First-principles data

- Ta2V4FeIr (Pm): r2SCAN meta-GGA transverse speed of sound in a polycrystal 3.105 km/s, elastic Debye temperature 426.2 K
- FePtPd6Ni8 (Cmmm): SevenNet-l3i5 (machine-learned potential) formation energy -0.02 eV/atom
- HgBiAs(11-20) slab (P3m1), 8.2 Å film: GGA-PBEsol ionization energy 4.29 eV
- VPt3S2Se6 (Pm), 2D sheet, 1 layer: DFT-LDA electron affinity 5.17 eV
- ZrTaCo4 (F-43m): WC spin polarisation near the Fermi level -12.89 %, largest spin moment on one atom 0.352 μB
- Mg2Sc2Ag3Zn (P-4m2), neutral Ag-on-Sc antisite (Ag_Sc), 32-atom cell, from the pure elements: r2SCAN+SOC (remark: doubtful: it includes the strain energy of another functional's geometry) formation energy 1.28 eV
- Re2SSe2Te (P-1): rVV10 calculated smallest direct gap 0.937 eV
- ScMoC2(11-20) slab (P6_3/mmc), 6.2 Å film: HSE06 hybrid DFT (remark: doubtful: it includes the strain energy of another functional's geometry) surface energy 2.68 J/m2
- Mn3Co5Ni2(110) slab (P4/mmm), 6.9 Å film: BEEF-vdW (remark: not the ground state; doubtful: it includes the strain energy of another functional's geometry) surface energy 1.92 J/m2
- Mg2Cd2SeTe3 (R3m), neutral Se interstitial (Se_i), 32-atom cell, from the pure elements: vdW-DF2 (remark: doubtful: it includes the strain energy of another functional's geometry) formation energy 2.10 eV
- TiRh4Zn2Ge (P4/mmm), Al-on-Ge substitution (Al_Ge), 1 in 4: r2SCAN+SOC (remark: doubtful: it includes the strain energy of another functional's geometry) substitution energy -1.50 eV
- PtSeTe (C2/m), neutral H interstitial defect (H_i), 36-atom cell, from the pure elements: HSE06 hybrid DFT (remark: doubtful: it includes the strain energy of another functional's geometry) formation energy 0.67 eV
- Zr2TiCN2 (P3m1): HSE06 hybrid DFT density of states within about 0.4 eV of the Fermi level 0.259 states/eV per atom
- L12 VRh3, Si-on-vanadium substitution (Si_V), 1 in 8: r2SCAN meta-GGA substitution energy -0.11 eV
- Zr2Ir(101) slab (I4/mcm), 6.4 Å film: DFT-LDA calculated band gap 0.00 eV; vs experimental value: bulk Zr2Ir (I4/mcm): band gap 0 eV (a metal, no gap)
- W2Ir3RhAl2 (I4mm): r2SCAN meta-GGA formation energy -0.66 eV/atom